At the r2SCAN molecular dynamics level, the recoil ejection of NH4 from the surface of aminated monoclinic HfO2(001), with 3.8 bridging NH2 and 3.8 bridging OH per nm², then modified (added HCl: 5.7 per nm²) (1.122 eV recoil of NH₄ as a whole along the outward surface normal, no covalent bonds to the surface, N 0.54 Å below the highest atom, 1.06 nm² cell, 0 K, single trajectory) (remark: may be off, as the trajectory didn't conserve energy well) shows a gain in potential energy (at 175.3 fs) of 0.87 eV.
According to LAK on r2SCAN geometries, a Ga atom (bonded to 5 O; to 4 O without the defect; 3.92 Å from the defect) at interstitial H (charge -1; as a hydroxyl; nearest metals Ga at 2.5 Å, Zn at 2.6 Å, Zn at 2.7 Å, Ga at 2.7 Å and Ga at 3.6 Å) in a-GaZnO (Ga:Zn = 1:1) (remark: such values missed their lab check; a learned potential made the glass; metals trap two of the electrons; includes a lasting rearrangement of the glass) has a quadrupole coupling C_Q of ⁷¹Ga of 12.8 MHz.
According to PBE0-D3(BJ)/SMD//B3LYP-D4, the aqueous cleavage of the Si-Sb bond of Si(OH)3-SbH2 (a cluster model of antimony-doped silicon) by HF (associative pathway, 3 additional explicit waters, etchant concentration 1 mol/L) (remark: this method missed its lab check) has a Gibbs energy barrier at 25 °C (largest rise from the reactants or any minimum reached first) of 54.1 kJ/mol and a log10 of the Eyring rate per bond in s⁻¹ (25 °C, 1 mol/L of etchant) of 3.3.
According to LC-ωPBE-D3(BJ)/SMD//B3LYP-D4, the wet-etch step in which aqueous H₂O₂ breaks the Sn-O bond of the SnO₂ cluster model Sn(OH)F₂-OSn(OH)₃ while keeping its own O-O bond (3 additional explicit waters, etchant concentration 1 mol/L, via initial coordination of the entering group to the metal) (remark: this method missed its lab check; no saddle was found, so a constrained structure stands in for it; includes the metal's uptake of water; the metal may hold too few waters; forms with a further bridge, which can be much lower, were left out) has a Gibbs energy of the second transition state relative to the separated reactants (Sn-O breaks and H transfer, 25 °C) of -71.9 kJ/mol.
According to DFT (r2SCAN), a Zn atom (bonded to 4 O; 3.07 Å from the defect) at an O vacancy holding one H (charge -1; as H on metal; the missing O was bonded to 1 In, 1 Ga and 1 Zn; nearest metals Ga at 1.7 Å, In at 2.2 Å, Zn at 2.4 Å, Zn at 3.1 Å and Zn at 3.2 Å) in non-crystalline In–Ga–Zn oxide with [In]:[Ga]:[Zn] = 1:1:2 (remark: not checked against measurements; a learned potential made the glass; it may ionize in a larger cell; metals trap two of the electrons, and in HSE06 such forms are almost never as stable as charge +1; without the cell's charged background, about 0.2 eV higher per unit of positive charge; with the core hole its sign may differ) has an initial-state Zn 1s binding-energy shift (relative to its element's mean in the defect-free film) of -0.08 eV and an initial-state Zn 1s binding-energy shift (relative to the same atom without the defect) of -0.31 eV.
At the transition-state theory on PBE0-D3(BJ) on r2SCAN+rVV10 geometries level, one Ar atom in vitreous WO₃ (remark: not checked against measurements; a learned potential made the glass; its cells are open ones, with large voids; uncertain by an order of magnitude or more; a real film may be far more permeable; in some cells one of the path's saddles is unconfirmed, so the barrier may be too low, or a lower path may be missing, or the top is approximate, as no saddle converged) shows a log10 of the permeability in mol/(m s Pa) (dilute gas, 200 °C, median over 3 cells) of -12.5 and a log10 of the permeability in mol/(m s Pa) (dilute gas, 400 °C, median over 3 cells) of -12.7.
According to binary-encounter-Bethe (BEB) theory on G0W0 levels//ωB97X-D3(BJ), gaseous NiF2 (name: nickel difluoride) (remark: not checked against measurements) has a peak total electron-impact ionization cross section of 5.67 Å² and an electron energy at the peak of the ionization cross section of 128 eV.
At the DFT (r2SCAN) level, a Ga atom (with a share of the trapped electrons; neighbours O at 1.93, 1.98 and 1.98 Å; nearest metal In at 2.66 Å; 1.83 Å from the defect) at an O vacancy (charge 0; the missing O was bonded to 1 In and 2 Ga; nearest metals In at 1.8 Å, Ga at 1.8 Å, Ga at 3.0 Å, Ga at 3.1 Å and Ga at 3.5 Å) in a-InGaO (In:Ga = 1:5) (remark: such values missed their lab check; a learned potential made the glass; the sign means little, as η is near 1) shows a quadrupole coupling C_Q of ⁷¹Ga of 23.6 MHz and a field-gradient asymmetry η of 0.98.
According to DFT (r2SCAN), Rh impurity at the bcc-Mo Σ11(332)[11̄0] STGB (Γ = 1/0.93 atoms/nm²) (remark: only its sign was checked against measurements) has a Rice-Wang change in the work of separation per solute atom (negative if embrittling) (solute at its most stable site on either fracture surface) of 0.36 eV and a change in the work of separation per area (solute at its most stable site on either fracture surface) of 0.06 J/m².
At the DFT (r2SCAN) level, a complex of Ge on the Al site and Ga on the Al site in aluminum nitride (AlN) (charge state +1) shows a Bader charge of N (one atom 1.1 Å from the defect's centre) of -1.97 e, a Bader charge of N (one atom 2.0 Å from the defect's centre) of -2.14 e, a Bader charge of N (mean over 2 atoms 2.5 Å from the defect's centre) of -2.20 e, a Bader charge of N (mean over 2 atoms 3.0 Å from the defect's centre) of -2.14 e, a Bader charge of N (one atom 3.3 Å from the defect's centre) of -2.20 e and a Bader charge of Al (one atom 3.5 Å from the defect's centre) of 2.41 e.
At the HSE06-D3(BJ)//r2SCAN+rVV10 with a ωB97M-V cluster correction level, the etch step (*Si)2(*SiCl)SiCl + Cl(g) → (*Si)2SiCl2 + *SiCl• (Cl• breaking the Si-Si dimer bond; biaxially strained by -2%) on Si(100)-(2×1), with one Cl on each dimer atom (1.14 nm² cell) (remark: not checked against measurements; without the halogen atom's spin-orbit coupling) shows an adsorption energy before reaction (negative if bound) of -0.14 eV and a reaction energy (from the separated reactants to the product) of -1.34 eV.
According to r2SCAN+rVV10, one In atom on free-standing pristine monolayer 1H-WSe2, at 4% biaxial tension (remark: not checked against measurements) has a barrier to pass through the sheet from where it lands of 3.69 eV.
At the harmonic transition-state theory on rev-vdW-DF2 level, the loss of one N(CH₃)₂ ligand from Al(N(CH₃)₂)2(Cp)* to give Al(N(CH₃)₂)(Cp)* and N(CH₃)₂* on the Al/Ru termination of RuAl(110) (remark: this method missed its lab check on barriers; an adsorbate's ring lies on the surface, and has nearly left its metal) shows a log10 of the forward rate constant in s⁻¹ (200 °C) of 0.7, a log10 of the forward rate constant in s⁻¹ (300 °C) of 2.9, a log10 of the forward rate constant in s⁻¹ (400 °C) of 4.5 and a log10 of the backward rate constant in s⁻¹ (300 °C, per site at unit coverages) of 6.5.
At the r2SCAN ΔSCF on r2SCAN+rVV10 geometries level, a C atom (bonded to H and 2 C; one of 5 alike) of intact adsorbed aniline on surface-hydroxylated anatase TiO₂(001) (4.7 OH_t/nm²) (coverage = 0.78/nm2) (remark: the real surface's full reconstruction is left out) shows a core-level C 1s binding energy (from the vacuum level of the adsorbate-free surface, calibrated to one measured line) of 289.91 eV.
At the ωB97M-V/C-PCM//B3LYP-D4 level, aqueous-phase Si–F hydrolysis of Si(OH)₃-F by H2O (1 further explicit water, in pure water, associative path) (remark: this method missed its lab check) shows a Gibbs energy barrier at 25 °C (largest rise from the reactants or any minimum reached first) of 102.7 kJ/mol and a log10 of the Eyring rate per bond in s⁻¹ (25 °C, in pure water) of -5.2.
According to r2SCAN on HSE06 geometries, an oxygen divacancy in zirconium silicate (ZrSiO₄) (space group I4₁/amd) (charge +1, spin 1/2, about C2v symmetry, nucleus: Zr with 6 O at 2.11 to 2.23 Å, 2.95 Å from the atom with the most spin) has a net spin on the atom (in its Voronoi cell) of 0.142 electrons.
According to DFT (r2SCAN), an O atom (neighbours In at 2.18 Å (which has 5 O), In at 2.23 Å (4 O), In at 2.23 Å (5 O), In at 2.25 Å (6 O); 2.77 Å from the defect) at an O vacancy holding one H (charge 0; as H on metal; the missing O was bonded to 2 In and 1 Zn; nearest metals In at 1.9 Å, In at 2.1 Å, Zn at 2.1 Å, Ga at 3.3 Å and Zn at 3.4 Å) in a-InGaZnO₄ (cooling rate 3 K/ps) (remark: not checked against measurements; a learned potential made the glass; it may ionize in a larger cell; this form is never the stable one in HSE06) has an isotropic ¹⁷O hyperfine coupling of -140 MHz, a principal ¹⁷O hyperfine value (smallest in size) of -126 MHz, a principal ¹⁷O hyperfine value (middle in size) of -127 MHz and a principal ¹⁷O hyperfine value (largest in size) of -166 MHz.
According to DFT (r2SCAN), an O atom (bonded to 1 In and 3 Zn; 2.91 Å from the defect) at an O vacancy holding one H (charge +1; as H on metal; the missing O was bonded to 3 In and 2 Zn; nearest metals Zn at 1.9 Å, In at 2.1 Å, In at 2.5 Å, In at 2.7 Å and Zn at 2.7 Å) in a-InZnO (In:Zn = 1:2) (remark: such values missed their lab check; a learned potential made the glass) has a quadrupole coupling C_Q of ¹⁷O of -1.48 MHz and a field-gradient asymmetry η of 0.55.
At the LAK on r2SCAN geometries level, an O atom (bonded to 4 In; 2.22 Å from the defect) at an O vacancy (charge +2; the missing O was bonded to 2 In and 1 Ga; nearest metals Ga at 2.6 Å, In at 2.6 Å, In at 2.8 Å, In at 3.2 Å and In at 3.4 Å) in a-InGaO (In:Ga = 2:1) (remark: such values missed their lab check; a learned potential made the glass; includes a lasting rearrangement of the glass) shows a quadrupole coupling C_Q of ¹⁷O of 2.61 MHz.
At the DFT (r2SCAN) level, a complex of Ge on the Si site and B on the Si site in beta-silicon nitride (lowest formation energy configuration for each q) (remark: not checked against measurements) shows a lowest principal value of the elastic dipole (positive if it expands the crystal) (charge -1, Fermi level at the valence band top) of -5.2 eV, a middle principal value of the elastic dipole (positive if it expands the crystal) (charge -1, Fermi level at the valence band top) of -4.2 eV and a highest principal value of the elastic dipole (positive if it expands the crystal) (charge -1, Fermi level at the valence band top) of -4.1 eV.
At the HSE06 ΔSCF on r2SCAN+rVV10 geometries level, an N atom (bonded to 2 C and Hf, and to Zn of the surface) of intact adsorbed HfCp(NMe2)3 on hydroxylated wurtzite ZnO(0001) (5.6 bridging OH/nm²) (coverage = 0.92/nm2) (remark: not checked against measurements; the slab has an unscreened polarization field; partly dissociated, with a bond stretched by over 18%; a bond of the surface opens) shows a core-level N 1s binding-energy shift (relative to N bonded to 2 C and Hf in gaseous HfCp(NMe2)3, a mean over 3 such atoms) of -1.91 eV.
According to transition-state theory with Eckart tunneling on PW6B95-D3(BJ)//ωB97X-D3(BJ), the gas-phase ligand exchange SnCl2 + GeH4 → SnHCl + GeH3Cl (remark: not checked against measurements) has a log10 of the rate constant in cm³ molecule⁻¹ s⁻¹ (100 °C, high-pressure limit) of -26.0, a log10 of the rate constant in cm³ molecule⁻¹ s⁻¹ (200 °C, high-pressure limit) of -23.3, a log10 of the rate constant in cm³ molecule⁻¹ s⁻¹ (300 °C, high-pressure limit) of -21.5 and a log10 of the rate constant in cm³ molecule⁻¹ s⁻¹ (400 °C, high-pressure limit) of -20.2.
According to PBEsol ΔSCF on HSE06 geometries, an In atom (bonded to 6 O at 2.04 to 2.25 Å; 2.6 Å from the defect's centre; 2.0 Å into the amorphous InGaZn4O7 from the interface) at interstitial H (charge +1; 2.1 Å into the amorphous InGaZn4O7 from the interface) in a stack of amorphous InGaZn₄O₇ with an amorphous Al₂O₃ overlayer (remark: atoms' shifts narrowly missed their lab check; one small model of the interface) has a core-level In 3d binding-energy shift (relative to the mean line inside the amorphous InGaZn4O7 without the defect) of 0.18 eV, an initial-state part of the In 3d shift (relative to the mean line inside the amorphous InGaZn4O7 without the defect) of 0.07 eV and a final-state (screening) part of the In 3d shift (relative to the mean line inside the amorphous InGaZn4O7 without the defect) of 0.11 eV.
At the DFT-LDA level, BaTiO₃ perovskite (1 W_Ti + 1 Ba vacancy per 8 f.u.) (zero-stress geometry in R3m, lowest-energy atomic arrangement found, axes chosen so that apc ≤ bpc ≤ cpc) (remark: not checked against measurements) shows a lattice constant a of 3.939 Å, a lattice constant b of 3.939 Å, a lattice constant c of 3.939 Å, a volume per formula unit of 61.12 Å³ and a mean bond angle at the anions that join octahedra of 174.2 degrees.
According to TASK on r2SCAN geometries, Sb-doped MgZnO₂ (Pmc2₁), 6.25% Sb_Zn, 1.3×10²¹ cm⁻³ (ordered alloy, periodic neutral dopants, undoped r2SCAN lattice, site symmetry m, no SOC) (remark: not checked against measurements; another form is close in energy, and other methods may prefer it; dopant states pin the Fermi level, so the carrier count is an estimate) has a mean energy of the lowest Sb p level in the conduction band (above the valence band edge) of 5.05 eV, a bottom of the lowest Sb p level in the conduction band (above the valence band edge) of 4.79 eV, a top of the lowest Sb p level in the conduction band (above the valence band edge) of 5.44 eV, a filling of the lowest Sb p level in the conduction band of 0.0 % and a share on Sb of the lowest Sb p level in the conduction band of 44 %.
According to hybrid DFT (HSE06), Ga on Mg's site in Mg3CdTe4 (space group P-43m) (an ordered alloy) (remark: spin-orbit coupling matters here, and is left out; a charge may not be stable; the host's gap may be too narrow; this method missed its lab check) has a transition level above valence band (+1/0) of 2.14 eV, a transition level below conduction band (+1/0) of 0.62 eV, a transition level above valence band (0/-1) of 2.17 eV and a transition level below conduction band (0/-1) of 0.59 eV.
At the PBEsol (partly with r2SCAN force constants) + T-matrix and Boltzmann transport level, C on the Zn site in zinc telluride (ZnTe) (defect conc. 1E20/cm³, charge 0) (remark: the same calculation in r2SCAN missed its lab check; from a small supercell, whose images affect the defect strongly) shows a mean phonon-defect scattering rate from the mass change alone (0.5 THz) of 0.017 ns⁻¹, a mean phonon-defect scattering rate from the mass change alone (1 THz) of 0.41 ns⁻¹, a mean phonon-defect scattering rate from the mass change alone (1.5 THz) of 5.1 ns⁻¹ and a mean phonon-defect scattering rate from the mass change alone (2 THz) of 17 ns⁻¹.
According to DFT (r2SCAN), sodium impurity atoms dissolved in dimolybdenum carbide (Mo₂C) (space group Pbcn) (chemical-potential range limited by precipitation of the pure elements or by vacancies forming spontaneously, without other compounds as competing phases) (remark: not checked against measurements) has an equilibrium activation energy of diffusion as an interstitial, from its most stable site (Mo-rich) of 4.86 eV and an equilibrium activation energy of diffusion as an interstitial, from its most stable site (C-rich) of 5.11 eV.
At the r2SCAN on r2SCAN+rVV10 geometries level, the reaction Si-H + CH3OH → Si-OCH3 + H2 of one molecule with one Si-H bond in a-Si:H (10% H, H₁₂Si₁₀₈ cell) (averaged over 3 representative bonds) (remark: barely checked against measurements; a learned potential made the glass; probably about 0.2 eV too low, to judge by coupled cluster on molecules) shows an activation barrier (from the molecule's lowest state beside the bond) of 2.37 eV.
According to LAK on r2SCAN geometries, an O atom (bonded to 1 Ga and 2 Zn at 1.81 to 1.92 Å) in a-GaZnO (Ga:Zn = 2:1) (no defects, quench #7) (remark: such values missed their lab check; a learned potential made the glass) has a quadrupole coupling C_Q of ¹⁷O of 5.32 MHz.
At the TASK on r2SCAN geometries level, AlSb (space group F-43m) doped with 5.4×10²⁰ cm⁻³ Zn occupying 3.12% of the Al sublattice (without spin-orbit coupling, r2SCAN+rVV10 cell size and shape kept as before doping, periodically spaced neutral dopants) (remark: the same calculation in HSE06 missed its lab check) shows an optical effective mass (undoped host with as many holes in rigid bands) of 0.409 m_e and a unscreened plasma energy (undoped host with as many holes in rigid bands) of 1.34 eV.
According to r2SCAN with semicore states, an O atom (bonded to 1 In, 1 Ga and 1 Zn at 1.81 to 2.12 Å) in non-crystalline In–Ga–Zn oxide with [In]:[Ga]:[Zn] = 2:1:3 (no defects, quench #4) (remark: such values missed their lab check; a learned potential made the glass) has a quadrupole coupling C_Q of ¹⁷O of 4.46 MHz.